Calculated properties

| Crystal | System | Functional | Remark | Result |
|---|---|---|---|---|
| Mo(CH3C(CH2)(CH3)N)((CH3)3CN)Cl2 adsorbed on Mo(110) precovered with 6.8 N per nm² | 1.75 nm² cell | rev-vdW-DF2 | the surface itself rearranges; the layer rearranges into a higher form than its reference, and a lower one may exist | shortest Mo_ads–Mo_surf distance 2.56 Å; closest C(ads)–Mo(surf) contact 2.25 Å; closest N(ads)–Mo(surf) contact 1.94 Å; closest Cl(ads)–Mo(surf) contact 2.51 Å; d_max(C-C) within the adsorbate 1.57 Å; longest Mo-N bond length in the adsorbate 2.07 Å |
| Mo(N(CH3)2)2(NH2) adsorbed on Mo/N-terminated β-Mo2N(001) | - | rev-vdW-DF2 | - | shortest Mo_ads–Mo_surf distance 2.34 Å; closest N(ads)–Mo(surf) contact 2.15 Å; longest Mo-N bond length in the adsorbate 2.14 Å; longest C-N bond length in the adsorbate 1.48 Å |